Relaxed structures from a DFT study of H on As's site in InAl3As4 (P-43m)

They can include metastable forms and reference structures, such as a clean host or a free molecule. Learned potentials proposed many of the starting structures, and made any amorphous part.

A periodic cell (Al36As47HIn12, charge -1, atomic moments summing to 0.4 μB), relaxed in r2SCAN:
96
Lattice="5.7807 11.5614 5.7807 5.7807 5.7807 -11.5614 -5.7807 11.5614 -5.7807" pbc="T T T"
Al -0.023 14.516 -14.487
As 4.255 24.641 -13.079
As 1.512 15.78 -13.01
In 5.782 11.557 -11.557
In 0.006 17.35 -11.576
Al 2.868 20.204 -11.606
In 5.775 23.155 -11.565
Al 2.903 14.42 -11.524
In 6.2 6.664 -11.069
As 4.206 10.095 -10.088
As -1.493 15.829 -10.069
As 4.25 21.617 -10.101
As 7.281 24.66 -10.058
As 1.496 13.062 -10.033
As 4.295 15.826 -10.036
As 1.514 18.842 -10.049
As 7.316 18.858 -10.019
Al 5.647 8.515 -8.876
Al 2.872 11.567 -8.655
Al 0.004 14.461 -8.661
Al 2.891 17.329 -8.658
Al 0.009 20.227 -8.663
Al 5.754 20.245 -8.69
Al 2.884 23.125 -8.689
Al 8.647 23.135 -8.685
Al 5.811 14.452 -8.646
Al 8.726 17.373 -8.61
As 7.233 9.912 -7.426
As 4.232 7.271 -7.28
As 1.494 10.056 -7.281
As -1.5 13.056 -7.315
As 4.287 13.062 -7.286
As 1.497 15.846 -7.252
As 7.313 15.851 -7.266
As 4.258 18.858 -7.288
As 1.495 21.633 -7.281
As 7.231 21.652 -7.302
As 4.252 24.663 -7.324
As 10.116 18.853 -7.22
Al -3.076 14.319 -5.899
Al -2.924 8.738 -5.792
Al 2.895 8.682 -5.779
In 5.838 11.515 -5.847
In -0.01 11.564 -5.77
Al 2.901 14.445 -5.772
In 5.792 17.364 -5.781
Al 2.862 20.226 -5.769
Al 8.647 20.25 -5.841
In 5.738 23.158 -5.784
Al 8.787 14.558 -5.741
In -0.052 17.312 -5.717
As 10.253 16.056 -4.358
As 1.541 7.266 -4.287
As -1.409 9.964 -4.266
As 4.305 10.063 -4.286
As 1.515 13.062 -4.266
As 7.326 13.09 -4.321
As -1.626 15.708 -4.324
As 4.275 15.851 -4.282
As 7.299 18.864 -4.275
As 4.247 21.621 -4.278
As 1.461 18.886 -4.216
H -3.644 12.216 -3.825
Al 2.918 5.779 -2.91
Al 0.061 8.614 -2.871
Al 2.903 11.546 -2.888
Al -0.034 14.428 -2.908
Al 5.782 14.44 -2.915
Al -2.897 17.286 -2.897
Al 2.874 17.348 -2.889
Al 8.696 17.303 -2.922
Al 5.771 20.234 -2.905
Al -2.758 11.376 -2.801
Al 2.851 23.091 -2.846
Al 0.035 20.351 -2.75
As 1.477 4.317 -1.571
As -1.507 7.28 -1.505
As 4.281 7.283 -1.494
As 1.534 10.037 -1.483
As -1.481 13.026 -1.487
As 4.266 13.076 -1.517
As 1.467 15.838 -1.524
As 7.272 15.833 -1.526
As 4.236 18.882 -1.519
As 1.416 21.859 -1.273
Al 2.922 8.669 0.038
In 0.043 11.557 0.038
In 5.777 11.585 0.018
Al 8.649 14.45 -0.002
Al 2.868 14.462 -0.016
In 5.767 17.37 -0.032
As 1.519 7.274 1.521
As 4.297 10.072 1.542
As 7.281 13.082 1.528
As 4.251 15.868 1.467
Al 5.719 14.468 2.879

A periodic cell (Al18As23HIn6, charge +1, atomic moments summing to 0.4 μB), relaxed in r2SCAN with forces of up to 0.11 eV/Å left:
48
Lattice="-5.7807 -5.7807 5.7807 -5.7807 5.7807 5.7807 -5.7807 0 -11.5614" pbc="T T T"
As -7.348 -1.497 -9.971
Al -8.774 -0.075 -8.558
As -7.399 1.462 -7.209
As -10.081 -1.656 -7.109
In -5.747 0.004 -5.811
Al -8.503 -3.033 -5.686
Al -8.737 2.934 -5.75
In -11.672 -5.593 -5.562
H -8.929 -4.39 -4.427
As -7.235 -1.506 -4.271
As -10.081 1.505 -4.266
Al -8.669 -0.008 -2.93
Al -2.892 0.004 -2.866
Al -11.538 2.936 -2.893
Al -5.785 2.883 -2.892
Al -11.848 -2.861 -2.836
As -10 4.425 -1.651
As -10.039 -1.634 -1.642
As -7.244 -4.231 -1.531
As -4.27 -1.478 -1.473
As -12.997 1.482 -1.53
As -7.302 1.499 -1.521
As -15.915 -1.362 -1.356
In -11.479 -0.065 -0.094
Al -8.657 2.963 -0.068
Al -8.667 -2.913 -0.013
In -5.801 0.027 0.032
As -13.003 -1.515 1.435
As -10.039 1.523 1.427
As -10.051 -4.277 1.506
As -7.306 -1.504 1.508
As -7.298 4.304 1.509
As -4.327 1.512 1.609
Al -14.273 0.116 2.723
Al -5.822 -2.888 2.933
Al -8.681 0.024 2.873
Al -11.496 2.91 2.884
Al -5.824 2.962 2.975
As -7.347 -4.23 4.318
As -10.089 -1.486 4.263
As -7.307 1.506 4.308
Al -8.772 -2.883 5.808
In -11.569 0.008 5.782
In -5.812 -0.012 5.814
Al -8.684 2.905 5.802
As -7.414 -1.455 7.285
As -10.098 1.539 7.306
Al -8.744 0.047 8.726

A periodic cell (Al36As47HIn12, charge +2), relaxed in r2SCAN:
96
Lattice="5.7807 11.5614 5.7807 5.7807 5.7807 -11.5614 -5.7807 11.5614 -5.7807" pbc="T T T"
As 4.26 24.624 -13.073
As 1.46 15.795 -13.004
Al 2.848 20.222 -11.569
In 5.767 23.117 -11.567
In 5.677 5.865 -11.486
In 5.774 11.602 -11.522
Al 2.918 14.415 -11.523
In -0.018 17.379 -11.526
As 4.248 10.066 -10.088
As -1.499 15.824 -10.06
As 4.291 15.837 -10.055
As 4.258 21.602 -10.086
As 7.287 24.607 -10.051
As 1.519 13.04 -10.049
As 1.517 18.84 -10.039
As 7.298 18.863 -10.037
H 6.328 7.418 -9.932
Al 5.674 8.559 -8.795
Al 8.643 11.55 -8.673
Al 2.899 11.553 -8.652
Al 0.049 14.469 -8.7
Al 5.798 14.457 -8.659
Al 2.903 17.332 -8.662
Al 8.677 17.336 -8.656
Al 0.014 20.236 -8.669
Al 5.755 20.231 -8.677
Al 2.881 23.103 -8.689
Al 8.664 23.101 -8.663
Al 5.786 25.97 -8.675
As 7.257 9.929 -7.414
As 4.246 7.257 -7.294
As 1.504 10.042 -7.293
As -1.453 13.03 -7.324
As 4.291 13.065 -7.298
As 1.513 15.841 -7.27
As 7.291 15.849 -7.272
As 4.263 18.853 -7.285
As 10.046 18.916 -7.279
As 1.505 21.62 -7.28
As 7.242 21.631 -7.292
As 4.251 24.628 -7.305
Al -2.575 14.771 -6.122
In 5.808 11.507 -5.851
Al 2.906 8.68 -5.788
In 0.077 11.58 -5.768
Al 8.67 14.448 -5.784
Al 2.923 14.454 -5.787
In 0.043 17.398 -5.774
In 5.776 17.356 -5.779
Al 2.885 20.237 -5.777
Al 8.614 20.261 -5.782
In 5.751 23.137 -5.779
As 1.523 7.273 -4.309
As -1.436 10.014 -4.314
As 4.307 10.046 -4.296
As 7.285 13.037 -4.308
As 1.565 13.061 -4.27
As -1.487 15.826 -4.259
As 4.282 15.841 -4.28
As 7.279 18.855 -4.263
As 4.261 21.623 -4.267
As 10.057 15.839 -4.227
As 1.514 18.888 -4.218
Al 2.917 5.805 -2.925
Al 0.057 8.622 -2.874
Al 2.929 11.533 -2.891
Al 0.058 14.421 -2.913
Al 5.775 14.426 -2.915
Al 2.891 17.326 -2.886
Al 8.621 17.325 -2.867
Al 5.763 20.23 -2.889
Al 2.867 23.124 -2.905
Al -0.011 20.279 -2.835
Al -2.555 11.194 -2.553
As 1.462 4.329 -1.542
As -1.507 7.283 -1.516
As 4.281 7.291 -1.511
As 1.528 10.045 -1.505
As -1.499 13.084 -1.516
As 4.273 13.064 -1.517
As 1.498 15.83 -1.502
As 7.254 15.813 -1.506
As 4.248 18.86 -1.506
As 1.501 21.717 -1.393
Al 2.915 8.672 0.013
In 0.049 11.545 0.026
In 5.779 11.565 -0.008
Al 2.893 14.44 -0.009
Al 8.668 14.455 -0.012
In 5.759 17.339 -0.015
Al 2.869 20.211 0.018
As 1.525 7.302 1.517
As 4.286 10.071 1.518
As 7.295 13.07 1.495
As 4.266 15.837 1.499
Al 5.785 14.445 2.847

A periodic cell (Al36As47HIn12), relaxed in r2SCAN:
96
Lattice="5.7807 11.5614 5.7807 5.7807 5.7807 -11.5614 -5.7807 11.5614 -5.7807" pbc="T T T"
Al -0.02 14.503 -14.472
Al 2.863 23.071 -14.445
As 1.55 15.972 -13.213
As 4.238 24.614 -13.059
Al 2.889 14.509 -11.641
In 0.005 17.337 -11.596
Al 2.847 20.217 -11.607
In 5.766 23.138 -11.541
In 5.796 6.307 -11.042
As 4.203 10.056 -10.105
As 1.504 13.109 -10.097
As -1.499 15.818 -10.07
As 4.264 15.832 -10.07
As 1.5 18.834 -10.065
As 4.228 21.609 -10.09
As 7.283 13.04 -10.048
As 7.283 18.846 -10.021
As 7.275 24.647 -10.038
Al 5.625 8.426 -8.929
Al 2.869 11.569 -8.699
Al 5.772 14.437 -8.68
Al 0.021 14.471 -8.676
Al 2.886 17.334 -8.669
Al 0.001 20.21 -8.665
Al 5.73 20.232 -8.683
Al 2.868 23.116 -8.679
Al 8.636 23.111 -8.661
Al 8.672 17.331 -8.629
As 7.21 9.863 -7.474
As 4.208 7.23 -7.297
As 1.542 10.018 -7.304
As -1.443 13.012 -7.308
As 4.265 13.048 -7.305
As 1.508 15.846 -7.256
As 7.26 15.825 -7.282
As 4.238 18.855 -7.275
As 1.492 21.61 -7.274
As 7.201 21.639 -7.29
As 4.25 24.657 -7.31
As 10.039 18.829 -7.229
In 5.794 11.462 -5.886
Al 2.89 8.626 -5.762
In 0.074 11.523 -5.8
Al 2.905 14.44 -5.772
Al 8.661 14.457 -5.772
In 5.763 17.345 -5.78
Al 8.597 20.238 -5.825
In 5.718 23.152 -5.76
In 0.026 17.382 -5.735
Al 2.866 20.236 -5.744
Al -2.697 14.271 -5.648
H -2.937 12.896 -4.361
As -1.414 9.992 -4.311
As 4.29 10.031 -4.291
As 7.255 13.018 -4.322
As 1.532 13.051 -4.263
As 4.263 15.839 -4.264
As 10.045 15.883 -4.295
As 7.269 18.835 -4.265
As 1.537 7.202 -4.23
As -1.454 15.823 -4.227
As 1.483 18.908 -4.174
As 4.24 21.623 -4.232
Al -2.658 11.648 -3.042
Al 0.042 8.613 -2.869
Al 2.908 11.529 -2.885
Al 5.751 14.402 -2.904
Al 0.073 14.462 -2.85
Al 8.6 17.265 -2.869
Al 2.892 17.352 -2.861
Al 5.768 20.221 -2.883
Al -0.006 2.855 -2.814
Al 2.905 5.68 -2.815
Al 2.831 23.087 -2.811
Al -0.009 20.337 -2.741
As -1.506 7.262 -1.509
As 4.271 7.265 -1.489
As 1.524 10.029 -1.49
As 4.257 13.047 -1.487
As -1.452 13.091 -1.492
As 7.21 15.792 -1.481
As 1.535 15.854 -1.452
As 4.247 18.878 -1.479
As 1.566 4.114 -1.351
As 1.376 21.845 -1.245
In 0.011 5.737 -0.003
Al 2.907 8.652 0.035
In 0.03 11.544 0.018
In 5.781 11.56 0.027
Al 2.902 14.44 0.046
Al 8.639 14.429 0.013
In 5.74 17.339 0.027
Al 2.835 20.283 0.002
As 4.278 10.058 1.539
As 7.28 13.057 1.551
As 4.282 15.82 1.562

A periodic cell (Al36As47HIn12, charge -2), relaxed in r2SCAN with forces of up to 0.17 eV/Å left:
96
Lattice="5.7807 11.5614 5.7807 5.7807 5.7807 -11.5614 -5.7807 11.5614 -5.7807" pbc="T T T"
Al 2.877 23.055 -14.458
As 4.27 13.066 -13.066
As 4.25 24.644 -13.083
As 1.498 15.779 -13.006
As 4.291 18.817 -13.045
In 5.782 11.558 -11.554
In -0.003 17.367 -11.578
Al 2.858 20.222 -11.601
In 5.771 23.166 -11.564
Al 2.907 14.431 -11.529
In 5.825 17.362 -11.511
In 6.371 6.972 -10.969
As 4.189 10.13 -10.061
As 1.494 13.083 -10.056
As -1.506 15.856 -10.072
As 4.25 21.624 -10.091
As 7.274 24.675 -10.059
As 7.299 13.064 -10.037
As 4.298 15.837 -10.033
As 1.506 18.853 -10.046
As 7.334 18.862 -9.999
Al 5.577 8.482 -8.834
Al 2.856 11.601 -8.655
Al 0.021 14.487 -8.695
Al 2.894 17.342 -8.659
Al 0.005 20.243 -8.655
Al 5.764 20.254 -8.686
Al 2.883 23.134 -8.678
Al 8.641 23.149 -8.691
Al 5.728 26.095 -8.725
Al 5.819 14.466 -8.636
Al 8.764 17.393 -8.571
As 7.21 9.916 -7.415
As -1.451 13.061 -7.385
As 1.484 10.076 -7.283
As 4.286 13.08 -7.275
As 1.499 15.86 -7.258
As 7.33 15.859 -7.253
As 4.269 18.862 -7.287
As 1.502 21.636 -7.272
As 7.25 21.651 -7.3
As 4.256 24.668 -7.313
As 4.167 7.278 -7.224
As 10.175 18.853 -7.16
Al -3.061 14.27 -5.978
Al 2.857 8.707 -5.753
In 5.837 11.523 -5.84
In -0.023 11.586 -5.779
Al 2.899 14.461 -5.768
In 5.804 17.372 -5.772
Al 2.869 20.221 -5.766
Al 8.674 20.259 -5.825
In 5.743 23.154 -5.788
Al 8.794 14.555 -5.709
In -0.063 17.306 -5.717
As 10.27 16.072 -4.395
As 1.499 7.303 -4.282
As -1.444 9.993 -4.277
As 4.296 10.079 -4.277
As 1.509 13.071 -4.268
As 7.315 13.085 -4.312
As -1.638 15.7 -4.345
As 4.282 15.856 -4.273
As 7.314 18.869 -4.268
As 4.25 21.623 -4.281
As 1.462 18.869 -4.235
H -3.722 12.24 -3.754
Al 2.902 5.821 -2.921
Al 0.029 8.648 -2.865
Al 2.897 11.561 -2.88
Al -0.046 14.441 -2.915
Al 5.785 14.44 -2.903
Al 8.718 17.288 -2.931
Al 2.876 17.353 -2.89
Al 5.776 20.237 -2.909
Al -2.793 11.392 -2.794
Al 0.063 20.338 -2.754
Al 2.842 23.071 -2.833
As 1.494 4.352 -1.59
As 4.281 7.299 -1.488
As 1.524 10.055 -1.474
As 4.266 13.08 -1.503
As 1.463 15.843 -1.523
As 7.272 15.842 -1.523
As 4.241 18.888 -1.517
As 1.381 21.856 -1.277
Al 2.92 8.685 0.047
In 5.783 11.59 0.031
Al 2.866 14.473 -0.008
Al 8.644 14.456 0.003
In 5.764 17.373 -0.03
Al 2.83 20.313 -0.041
As 7.286 13.088 1.542
As 4.251 15.872 1.475
As 4.303 10.078 1.557
Al 5.727 14.48 2.899

A periodic cell (Al36As47HIn12, charge +1, atomic moments summing to 0.4 μB), relaxed in r2SCAN:
96
Lattice="5.7807 11.5614 5.7807 5.7807 5.7807 -11.5614 -5.7807 11.5614 -5.7807" pbc="T T T"
Al 3.18 17.008 -14.154
As 4.25 24.625 -13.082
As 1.452 15.796 -13.01
Al 2.846 20.216 -11.561
In 5.762 23.129 -11.573
Al 2.911 14.412 -11.526
In -0.018 17.371 -11.517
In 5.883 6.104 -11.276
As 4.238 10.075 -10.105
As -1.513 15.827 -10.062
As 4.282 15.834 -10.05
As 4.255 21.609 -10.085
As 7.273 24.623 -10.053
As 1.506 13.053 -10.049
As 7.295 13.068 -10.043
As 1.509 18.844 -10.029
As 7.305 18.862 -10.023
Al 5.573 8.631 -8.675
Al 2.883 11.56 -8.655
Al 0.03 14.474 -8.689
Al 5.797 14.454 -8.659
Al 2.895 17.329 -8.651
Al 5.752 20.233 -8.675
Al 2.874 23.105 -8.683
Al 8.652 23.11 -8.673
Al 5.755 25.99 -8.688
Al 8.704 17.343 -8.629
As 7.249 9.946 -7.387
As -1.46 13.06 -7.362
As 4.197 7.236 -7.252
As 1.494 10.048 -7.29
As 4.277 13.07 -7.293
As 1.499 15.85 -7.262
As 7.289 15.85 -7.272
As 4.255 18.855 -7.283
As 1.494 21.622 -7.275
As 7.24 21.633 -7.291
As 4.245 24.628 -7.301
As 10.091 18.885 -7.24
Al -2.872 14.416 -5.909
Al 2.866 8.686 -5.759
In 5.794 11.532 -5.827
In 0.03 11.608 -5.805
Al 2.899 14.455 -5.778
Al 8.693 14.472 -5.783
In 5.772 17.354 -5.777
Al 2.867 20.226 -5.769
Al 8.624 20.239 -5.803
In 5.742 23.134 -5.772
In -0.017 17.353 -5.746
H -3.855 13.318 -5.16
As 1.51 7.269 -4.279
As -1.453 10.025 -4.322
As 4.292 10.052 -4.286
As 1.531 13.062 -4.267
As 7.291 13.059 -4.3
As -1.549 15.775 -4.305
As 4.269 15.844 -4.277
As 10.095 15.883 -4.27
As 7.28 18.851 -4.264
As 4.249 21.614 -4.271
As 1.481 18.88 -4.224
Al 2.902 5.782 -2.893
Al 0.032 8.633 -2.875
Al 5.779 8.674 -2.875
Al 2.903 11.541 -2.887
Al 0.012 14.448 -2.927
Al 5.765 14.433 -2.906
Al -2.9 17.305 -2.914
Al 2.873 17.337 -2.887
Al 8.626 17.298 -2.889
Al 5.758 20.229 -2.895
Al 2.869 23.108 -2.875
Al -0.003 20.301 -2.811
As 1.501 4.292 -1.533
As -1.514 7.28 -1.514
As 4.271 7.291 -1.5
As 1.513 10.043 -1.498
As -1.506 13.078 -1.509
As 4.262 13.063 -1.515
As 1.483 15.828 -1.507
As 7.242 15.821 -1.5
As 4.235 18.87 -1.508
As 1.448 21.765 -1.356
In 0.022 5.792 -0.005
Al 2.906 8.669 0.023
In 0.044 11.548 0.038
In 5.776 11.575 0.007
Al 2.883 14.448 -0.008
Al 8.649 14.446 -0.004
In 5.748 17.356 -0.01
Al 2.837 20.241 -0.005
As 4.283 10.069 1.523
As 7.284 13.071 1.518
As 4.256 15.841 1.496
Al 5.771 14.468 2.879

A periodic cell (Al18As23HIn6), relaxed in r2SCAN with forces of up to 0.28 eV/Å left:
48
Lattice="-5.7807 -5.7807 5.7807 -5.7807 5.7807 5.7807 -5.7807 0 -11.5614" pbc="T T T"
As -7.287 -1.43 -10.026
As -7.397 1.495 -7.259
Al -8.429 -2.7 -6.021
In -5.772 0.031 -5.831
Al -8.736 2.948 -5.78
In -11.537 -5.173 -5.173
As -7.269 -1.516 -4.274
As -10.072 1.503 -4.272
Al -11.757 -3.112 -3.134
Al -8.722 -0.039 -2.905
Al -2.865 -0.019 -2.85
Al -5.752 2.813 -2.893
Al -11.551 2.934 -2.92
As -10.121 -1.698 -1.701
As -10.02 4.338 -1.575
As -7.254 -4.289 -1.516
As -4.296 -1.497 -1.487
As -13.006 1.462 -1.538
As -7.31 1.461 -1.514
As -15.983 -1.255 -1.225
Al -8.699 -2.922 -0.062
In -11.503 -0.121 -0.075
Al -8.66 2.916 -0.033
In -5.798 0.018 0.052
As -10.055 1.482 1.436
As -10.021 -4.318 1.501
As -12.965 -1.614 1.469
As -7.335 -1.522 1.484
As -7.281 4.276 1.522
H -14.895 0.853 1.632
As -4.33 1.562 1.584
Al -14.271 -0.046 2.796
Al -5.879 -2.936 2.901
Al -8.685 0.006 2.88
Al -2.969 -0.025 2.927
Al -11.528 2.855 2.884
Al -5.786 3.009 3.037
As -10.098 -1.498 4.255
As -4.392 -1.532 4.324
As -7.313 1.517 4.3
As -7.309 -4.298 4.351
Al -8.743 -2.875 5.765
In -11.553 0.007 5.804
Al -8.661 2.938 5.808
In -5.869 0.009 5.861
As -7.435 -1.473 7.315
As -10.073 1.547 7.308
Al -8.787 0.008 8.752

A periodic cell (Al18As23HIn6), relaxed in r2SCAN with forces of up to 0.30 eV/Å left:
48
Lattice="-5.7807 -5.7807 5.7807 -5.7807 5.7807 5.7807 -5.7807 0 -11.5614" pbc="T T T"
As -7.101 -1.317 -10.136
Al -8.636 -0.041 -8.676
As -7.399 1.468 -7.175
Al -8.729 -3.118 -5.846
In -5.806 -0.043 -5.77
Al -8.754 2.899 -5.78
In -10.96 -5.317 -5.466
As -7.371 -1.621 -4.332
As -10.087 1.496 -4.27
H -11.273 -3.981 -3.804
Al -8.7 -0.05 -2.939
Al -11.58 2.933 -2.948
Al -5.761 2.851 -2.912
Al -11.843 -2.872 -2.829
Al -2.785 0.001 -2.834
As -7.311 -4.28 -1.588
As -10.095 -1.597 -1.596
As -13.039 1.483 -1.597
As -10.063 4.315 -1.573
As -4.252 -1.5 -1.531
As -15.867 -1.422 -1.465
As -7.293 1.465 -1.547
In -11.525 -0.012 -0.09
Al -8.639 2.916 -0.053
Al -8.707 -2.928 -0.04
In -5.76 0 -0.006
As -13.002 -1.557 1.416
As -10.051 1.517 1.44
As -10.021 -4.336 1.513
As -7.314 -1.517 1.454
As -4.261 1.5 1.52
As -7.246 4.296 1.47
Al -14.365 -0.083 2.782
Al -8.669 0.01 2.849
Al -11.55 2.897 2.849
Al -5.816 -2.889 2.869
Al -5.758 2.928 2.902
As -10.04 -1.525 4.236
As -7.269 1.51 4.249
As -4.275 -1.568 4.27
As -7.128 -4.31 4.39
In -11.523 0.02 5.729
Al -8.653 -2.916 5.754
In -5.768 -0.015 5.752
Al -8.563 2.987 5.767
As -7.364 -1.448 7.242
As -10.039 1.587 7.232
Al -8.728 0.013 8.624

A periodic cell (Al36As47HIn12, charge -2), relaxed in r2SCAN:
96
Lattice="5.7807 11.5614 5.7807 5.7807 5.7807 -11.5614 -5.7807 11.5614 -5.7807" pbc="T T T"
H 2.013 17.993 -15.273
Al 2.879 23.059 -14.459
Al 2.99 17.148 -14.337
As 4.276 13.063 -13.061
As 4.286 18.816 -13.052
As 4.25 24.647 -13.088
As 1.493 15.764 -12.995
In 5.786 11.546 -11.551
In -0.005 17.366 -11.585
Al 2.857 20.226 -11.607
In 5.769 23.168 -11.571
Al 2.907 14.422 -11.526
In 5.823 17.36 -11.517
In 6.369 7 -10.962
As 4.184 10.137 -10.059
As 1.497 13.084 -10.051
As -1.504 15.857 -10.068
As 1.513 18.851 -10.051
As 4.255 21.623 -10.096
As 7.274 24.672 -10.059
As 7.299 13.062 -10.04
As 4.298 15.834 -10.037
As 7.334 18.863 -10.004
Al 5.574 8.498 -8.831
Al 2.854 11.602 -8.654
Al 0.021 14.483 -8.697
Al 2.894 17.34 -8.659
Al 0.008 20.238 -8.661
Al 5.765 20.254 -8.686
Al 2.884 23.131 -8.681
Al 8.645 23.148 -8.69
Al 5.724 26.093 -8.726
Al 5.822 14.468 -8.64
Al 8.766 17.393 -8.573
As 7.211 9.923 -7.418
As -1.453 13.067 -7.387
As 1.489 10.074 -7.277
As 4.288 13.082 -7.279
As 1.498 15.857 -7.259
As 7.331 15.857 -7.253
As 4.269 18.86 -7.289
As 1.498 21.636 -7.275
As 7.246 21.656 -7.3
As 4.254 24.662 -7.316
As 4.17 7.282 -7.228
As 10.175 18.855 -7.163
Al -3.055 14.275 -5.974
Al 2.861 8.7 -5.752
In 5.842 11.524 -5.842
In -0.029 11.589 -5.779
Al 2.898 14.457 -5.77
In 5.809 17.373 -5.774
Al 2.873 20.226 -5.769
Al 8.675 20.262 -5.828
In 5.744 23.157 -5.787
Al 8.802 14.56 -5.708
In -0.063 17.308 -5.717
As 10.274 16.08 -4.393
As 1.501 7.307 -4.277
As -1.45 9.993 -4.282
As 4.299 10.077 -4.279
As 1.507 13.073 -4.263
As 7.317 13.089 -4.31
As -1.64 15.705 -4.347
As 4.282 15.855 -4.28
As 7.318 18.871 -4.268
As 4.258 21.62 -4.284
As 1.466 18.871 -4.239
Al 2.9 5.822 -2.922
Al 0.022 8.647 -2.87
Al 2.897 11.558 -2.883
Al -0.05 14.447 -2.917
Al 5.786 14.445 -2.903
Al 8.718 17.287 -2.928
Al 2.879 17.352 -2.892
Al 5.779 20.237 -2.905
Al 0.068 20.342 -2.753
Al 2.846 23.07 -2.837
As 1.502 4.354 -1.586
As 4.278 7.301 -1.491
As 1.521 10.051 -1.48
As 4.267 13.078 -1.508
As 1.466 15.841 -1.523
As 7.271 15.839 -1.517
As 4.241 18.885 -1.519
As 1.383 21.861 -1.281
Al 2.918 8.686 0.045
In 5.784 11.591 0.033
Al 2.873 14.473 -0.009
Al 8.651 14.456 0.003
In 5.768 17.377 -0.03
Al 2.826 20.312 -0.048
As 7.288 13.091 1.54
As 4.257 15.875 1.474
As 4.305 10.076 1.553
Al 5.731 14.483 2.902

A periodic cell (Al18As23HIn6, charge -2), relaxed in r2SCAN with forces of up to 0.38 eV/Å left:
48
Lattice="-5.7807 -5.7807 5.7807 -5.7807 5.7807 5.7807 -5.7807 0 -11.5614" pbc="T T T"
As -7.178 -1.36 -10.112
As -7.426 1.488 -7.223
Al -8.606 -2.756 -6.007
In -5.744 0.038 -5.814
Al -8.78 2.95 -5.821
H -9.64 -3.664 -5.136
In -10.944 -5.146 -4.534
As -7.282 -1.478 -4.33
As -10.099 1.529 -4.274
Al -11.86 -3.041 -3.07
Al -5.821 -2.908 -2.92
Al -8.727 -0.027 -2.929
Al -5.757 2.836 -2.92
Al -11.626 2.909 -2.911
Al -2.768 0.062 -2.801
As -10.158 -1.633 -1.677
As -7.403 -4.339 -1.646
As -13.073 1.473 -1.57
As -4.269 -1.498 -1.532
As -7.307 1.471 -1.519
As -10.059 4.182 -1.456
As -16.007 -1.272 -1.27
Al -8.715 -2.903 -0.101
In -11.57 -0.073 -0.079
In -5.762 0.008 0.013
Al -8.662 2.858 0.044
As -7.331 -1.513 1.45
As -9.983 -4.296 1.506
As -13.016 -1.616 1.459
As -10.092 1.459 1.485
As -4.282 1.587 1.493
As -7.266 4.29 1.519
Al -14.589 -0.197 2.703
Al -2.912 0.014 2.822
Al -5.896 -2.937 2.919
Al -8.688 -0.003 2.878
Al -5.716 3.014 2.988
As -4.351 -1.431 4.158
As -10.085 -1.507 4.252
As -7.291 1.541 4.257
As -7.095 -4.394 4.481
Al -8.639 -2.911 5.69
In -11.604 0.045 5.725
In -5.819 0.002 5.789
Al -8.616 2.969 5.809
As -7.449 -1.418 7.257
As -10.102 1.563 7.266
Al -8.831 -0.006 8.719

A periodic cell (Al36As47HIn12, charge -2), relaxed in r2SCAN:
96
Lattice="5.7807 11.5614 5.7807 5.7807 5.7807 -11.5614 -5.7807 11.5614 -5.7807" pbc="T T T"
In 0.601 17.967 -16.109
As 4.258 13.07 -13.059
As 4.266 24.66 -13.071
As 1.492 15.762 -12.997
Al 2.848 20.206 -11.655
In -0.014 17.358 -11.59
In 5.771 23.158 -11.551
In 5.776 11.575 -11.544
Al 2.899 14.437 -11.519
As 4.168 10.136 -10.087
As -1.514 15.855 -10.07
As 4.296 15.86 -10.054
As 1.499 18.857 -10.069
As 4.237 21.596 -10.117
As 1.494 13.081 -10.045
As 7.291 13.092 -10.044
As 7.297 18.837 -10.032
As 7.278 24.666 -10.045
Al 5.559 8.539 -8.852
Al 2.85 11.594 -8.651
Al 8.654 11.551 -8.671
Al 0.017 14.49 -8.698
Al 2.893 17.355 -8.675
Al 5.765 20.245 -8.701
Al 2.878 23.107 -8.69
Al 8.639 23.131 -8.672
Al 5.726 26.028 -8.65
Al 5.81 14.496 -8.648
Al 8.78 17.44 -8.557
As 7.204 9.949 -7.436
As -1.459 13.083 -7.361
As 1.481 10.075 -7.269
As 4.276 13.096 -7.292
As 1.503 15.873 -7.271
As 7.328 15.878 -7.266
As 4.265 18.869 -7.287
As 1.495 21.628 -7.274
As 7.258 21.616 -7.291
As 4.24 24.607 -7.28
As 4.168 7.302 -7.226
As 10.257 18.742 -7.053
Al -2.81 14.571 -5.974
In 5.822 11.54 -5.852
In -0.035 11.58 -5.769
Al 2.892 14.467 -5.774
In 5.799 17.374 -5.772
Al 2.892 20.247 -5.757
Al 8.708 20.201 -5.842
In 5.764 23.121 -5.766
Al 2.845 8.701 -5.741
Al 8.759 14.542 -5.734
In 0.02 17.414 -5.748
H -3.79 13.595 -5.19
As 1.49 7.293 -4.263
As -1.45 9.977 -4.287
As 4.291 10.09 -4.286
As 1.504 13.075 -4.274
As 7.31 13.081 -4.309
As -1.504 15.862 -4.307
As 4.277 15.854 -4.277
As 10.178 15.971 -4.281
As 7.308 18.866 -4.258
As 1.501 18.917 -4.206
As 4.257 21.631 -4.242
Al -3.041 11.383 -3.052
Al 2.894 5.816 -2.916
Al 0.016 8.651 -2.86
Al 5.783 8.687 -2.894
Al 2.892 11.567 -2.883
Al -0.047 14.431 -2.905
Al 5.774 14.434 -2.9
Al 2.873 17.337 -2.882
Al 8.668 17.299 -2.875
Al 5.775 20.224 -2.886
Al 2.826 23.08 -2.808
Al 0.061 20.375 -2.747
As 1.477 4.356 -1.578
As -1.626 13.001 -1.64
As 4.269 7.323 -1.503
As 1.507 10.071 -1.484
As 4.26 13.08 -1.496
As 1.462 15.828 -1.506
As 7.248 15.822 -1.491
As 4.246 18.85 -1.504
As 1.384 21.858 -1.247
Al 2.911 8.714 0.041
In -0.039 11.622 -0.043
In 5.782 11.587 0.031
Al 8.641 14.437 0.017
Al 2.864 14.464 0.017
In 5.748 17.343 0.017
Al 2.845 20.293 -0.046
As 4.256 15.832 1.531
As 4.291 10.093 1.561
As 7.281 13.08 1.556
Al 5.712 14.405 2.967
